We ran r²SCAN molecular dynamics on the recoil ejection of Br from the surface of rearranged form of amorphous Al2O3 with OH, then modified (OH replaced by Br: 0.9 per nm²) (kick along the outward normal to the Br atom, which has 1 Br-Al bond to the surface and lies 0.55 Å below the highest atom, 1.11 nm² cell at 0 K, one trajectory after a recoil of 6.992 eV) (remark: the fragment may still share charge with the slab where its flight was stopped; a learned potential made the glass) and found that its outward normal displacement of Br at t = 13.3 fs is 0.54 Å, its outward normal displacement of Br at t = 26.8 fs is 1.04 Å, its outward normal displacement of Br at t = 40.3 fs is 1.51 Å, its outward normal displacement of Br at t = 56.8 fs is 2.03 Å, its outward normal displacement of Br at t = 73.3 fs is 2.50 Å and its outward normal displacement of Br at t = 92.8 fs is 3.02 Å.